First-principles data

La<sub>2</sub>PdAu<sub>3</sub>Ge<sub>4</sub> (space group P-4m2) / r2SCAN / number of electrons in occupied 5d states per Au atom 9.5 / mean energy of the filled gold 5d states measured from the Fermi level -5.49 eV / number of electrons in occupied 4s states per Ge atom 1.5 / mean energy of the filled germanium 4s states measured from the Fermi level -8.71 eV / number of electrons in occupied 4p states per Ge atom 2.9 / mean energy of the filled germanium 4p states measured from the Fermi level -3.41 eV
Ce<sub>2</sub>PuTaN<sub>5</sub> (space group Cmc2<sub>1</sub>) / r2SCAN / DOS at the Fermi level (SOC included) 0.35 per eV per atom
Rb2Se2O7 (space group C2/c) / r2SCAN / electron effective mass m* 0.76 m0
LiPbNpCl6 (space group P-31c) / r2SCAN+rVV10 / energy above hull (E<sub>hull</sub>) 80 meV/atom / E<sub>coh</sub> 3.95 eV atom⁻¹ / calculated density 4.46 g/cm^3 / formation energy with SOC -1.944 eV atom⁻¹